Within LAK on r2SCAN geometries, an O atom (bonded to 1 In, 1 Ga and 1 Zn; 3.20 Å from the defect) at interstitial H (charge -1; as H on metal; nearest metals Ga at 1.6 Å, In at 2.7 Å, Ga at 2.7 Å, Ga at 2.9 Å and Zn at 2.9 Å) in a-InGaZnO4 at a low density of 5.24 g/cm³ (remark: such values missed their lab check; a learned potential made the glass; usually not the lowest form at this charge) is found to have a C_Q(¹⁷O) of 5.18 MHz.